Q: What does transition-state theory on RPBE//r²SCAN+rVV10 give for the etch step (*O)3Si(CH3) + H2O(g) → (*O)2Si(CH3)(OH) + *OH (H2O breaking the Si-O back bond) on α-cristobalite SiO2(101) with 4.9 Si-CH3 per nm² (computational cell spanning 1.63 nm² in the surface plane) (remark: r2SCAN+rVV10 missed its lab check on barriers; a lower path may exist)?
A: The log10 of the elementary-step rate per free surface site in s⁻¹ from the gas at p = 1 Torr and T = 25 °C is -31.7, the log10 of the elementary-step rate per free surface site in s⁻¹ from the gas at p = 1 Torr and T = 250 °C is -17.4 and the log10 of the elementary-step rate per free surface site in s⁻¹ from the gas at p = 1 Torr and T = 600 °C is -9.6.

Task: estimate the detailed balance with unit sticking on r²SCAN+rVV10//rev-vdW-DF2 result for Al(CH3)2Cp adsorbed on Al-terminated Al3Ta(110) (remark: the same calculation in rev-vdW-DF2 missed its lab check on binding energies; some starts fell apart, so it may be short-lived).
Answer: log10 of the desorption rate constant in s⁻¹ at 200 °C 2.0, log10 of the desorption rate constant in s⁻¹ at 300 °C 5.0 and log10 of the desorption rate constant in s⁻¹ at 400 °C 7.1

Task: estimate the B2GP-PLYP-D3(BJ)//ωB97X-D3(BJ) result for the gas-phase dissociative electron attachment e⁻ + Pt(MeCp)Me2 → Pt(MeCp)Me + CH3⁻ (remark: not checked against measurements; a ground state's spin is unsure).
Answer: 0 K thermochemical threshold energy 2.49 eV

Task: estimate the PBE0-D3(BJ) result for gaseous SnMe3(NHiPr).
Answer: Sn-C internuclear separation (center-ligand) 2.143 Å, Sn-N internuclear separation (center-ligand) 2.046 Å, intrinsic atomic orbital (IAO) charge of the central Sn atom 1.27 e and q(Sn) of the central atom from Bader analysis 1.74 e

Q: What does PBEsol on HSE06 geometries give for a substitutional Al impurity at the Si site in β-Si3N4 (charge 0, spin 1/2, about Cs symmetry, nucleus: Si with 4 N at 1.73 to 1.74 Å, 3.36 Å from the atom with the most spin, mean of 4 alike)?
A: The spin density integrated over the atom's Voronoi cell is 0.001 electrons.

Task: estimate the HSE06 on r²SCAN+rVV10 geometries result for a slab model of the tetragonal ZrO2 (001) surface (P42/nmc, free-standing, 6 cation layers) (1 adsorbed NH3 per face per 26 Å² surface unit cell, indices based on a 3.6 × 3.6 × 5.2 Å unit cell) (remark: not checked against measurements; the film left that phase as it relaxed, and what it became depends on the search).
Answer: slab energy in excess of the bulk crystal and free NH3 at 0 K, divided by the total area of both surfaces 0.722 J/m², E_rel w.r.t. monoclinic P21/c bulk and NH3(g) at 0 K 289.4 meV per cation and average adsorption energy E_ads per NH3 molecule, referenced to the clean slab (negative if favourable) -0.889 eV

Task: estimate the r²SCAN ΔSCF on r²SCAN+rVV10 geometries result for a C atom (in C5H7O; bonded to 3 H and C; one of 2 alike) of reacted acetylacetone (enol) (split into C5H7O (on Si) and OH (on Si)) on bare Si(100), with buckled dimers (p(2×2)) (coverage 0.85 per nm²) (remark: other products may be lower; less sure, as electrons probably drifted into a level that the hole pulls down).
Answer: carbon 1s ionisation energy referred to the adsorbate-free surface's vacuum level after calibration against a single measured line 290.17 eV

Q: What does r2SCAN meta-GGA give for Pd on Hf's site in monoclinic HfO2 in P21/c (net spin 0 μB at charge -2 and 1 μB at charge -3) (remark: the host also self-traps holes; such energies were too low in their lab check)?
A: The vertical emission energy for radiative hole capture at charge state -3 is 2.49 eV.

Q: What does rev-vdW-DF2 on r²SCAN+rVV10 geometries give for lone copper atom on a free-standing one-layer 1T-TiS2 membrane with one missing S atom in the top face (remark: not checked against measurements; assumes that the spin changes freely)?
A: The penetration barrier from above, relative to the landing site is 0.78 eV and the E_b(bottom→top) through the sheet, referenced to the landing site is 1.12 eV.

Q: What does CCSD(T)//ωB97X-D3(BJ) give for the gas-phase dissociative ionization e⁻ + MoCl2(OMe) → MoCl(OMe)⁺ + Cl + 2 e⁻ (remark: not checked against measurements)?
A: The 0 K thermochemical threshold energy is 11.55 eV.

Q: What does harmonic transition-state theory on r²SCAN+rVV10//rev-vdW-DF2 give for the reaction CCHCHC* → 2 CHC* on Si-terminated NbSi2(10-12) (remark: the same calculation in rev-vdW-DF2 missed its lab check on barriers)?
A: The log10(k_f/s⁻¹) at 200 °C is -3.7, the log10(k_f/s⁻¹) at 300 °C is -0.7, the log10(k_f/s⁻¹) at 400 °C is 1.5 and the log10 k_b (s⁻¹ per site, unit coverages) at 300 °C is -1.0.

Q: What does PBEsol ΔSCF on r²SCAN+rVV10 geometries give for a Hf atom (in Cl3Hf; bonded to 3 Cl, and to 2 O of the surface) of reacted HfCl4 (split into Cl3Hf (on Al and O) and Cl (on Al)) on clean a-Al2O3 slab (at a coverage of 0.90/nm²) (remark: not checked against measurements; one small patch, and a learned potential made the glass; other products may be lower; less sure for a transition metal in a compound)?
A: The Hf 4f7/2 CLS relative to Hf coordinated to 4 Cl in an isolated HfCl4 molecule is -0.80 eV.

Q: What does r²SCAN+rVV10 give for the reaction Hf* + 4 F* + 4 CH4(g) → Hf vacancy + Hf(CH3)4(g) + 4 HF(g) at a top Hf atom (originally bonded to 6 F) on HfOF2 in the amorphous phase (simulation cell with a 1.39 nm² cross-section parallel to the surface) (remark: this method missed its lab check on which materials etch; one site of one small amorphous model)?
A: The overall reaction energy per atom removed is 12.81 eV.

Task: estimate the scalar-relativistic r²SCAN result for a homonuclear pair of neutral boron atoms in isolation (lowest electronic state found, unrestricted calculation).
Answer: net number of unpaired electrons at 0.6 Å 0.00, net number of unpaired electrons at 0.7 Å 0.00, net number of unpaired electrons at 0.8 Å 0.00, net number of unpaired electrons at 0.9 Å 0.00, net number of unpaired electrons at 1 Å 4 and net number of unpaired electrons at 1.1 Å 4

Q: What does r2SCAN meta-GGA give for γ′-AlCu3 (axes a < c < b)?
A: The lattice parameter a is 4.187 Å, the b is 5.139 Å and the lattice parameter c is 4.477 Å.

Q: What does r2SCAN meta-GGA give for a Zn atom (bonded to 3 O; to 4 O without the defect; 1.63 Å from the defect) at an O vacancy (charge 0; the missing O was bonded to 1 In, 1 Ga and 1 Zn; nearest metals Ga at 1.5 Å, Zn at 1.6 Å, In at 2.1 Å, In at 3.2 Å and In at 3.4 Å) in amorphous phase of In-Ga-Zn-O with 4:2:3 cation stoichiometry (remark: not checked against measurements; a learned potential made the glass; with the core hole its sign may differ)?
A: The Zn 1s BE shift (initial state only) vs. mean Zn BE of the defect-free film is 0.90 eV and the initial-state ΔBE(Zn 1s) vs. the same atom without the defect is 0.94 eV.